| formula | symmetry | case | method | remark | theoretical band gap E$_g$ [eV] | expt. |
|---|---|---|---|---|---|---|
| wurtz-kesterite Li$_2$ZnGeSe$_4$ | - | - | r²SCAN50 | - | 5.2 | band gap 2.5 eV (monoclinic, approximate value) |
| LuOH | R$\bar{3}$m, rhombohedral | - | PBE0-1/3 | - | 5.4 | - |
| Be2Si2PAs3 | C2 | - | rVV10 | - | 1.0 | - |
| GeSi$_5$C$_6$ | Pmm2, orthorhombic | same cell size and shape as SnSi$_5$C$_6$ | HSE06 | - | 2.2 | - |
| 1T-HfSe2 | P-3m1 | +3% shear strain between [1-100] and [0001] | HSE06+D3 | - | 1.1 | unstrained HfSe2 (CdI2 type, P-3m1): band gap 1.13 eV (indirect, optical absorption) |
| CdHg$_3$S$_3$Te | Pmn2$_1$, orthorhombic | - | r²SCAN-L | doubtful: the gap is so narrow that the bands may be crossed or inverted | 0.0 | - |
| Ga$_4$NP$_2$As | Pmm2, orthorhombic | - | r²SCAN+D3(BJ)+SOC | - | 0.6 | - |
| Bi2STeI2 | P3m1 | - | DD-RSH-CAM | - | 1.8 | - |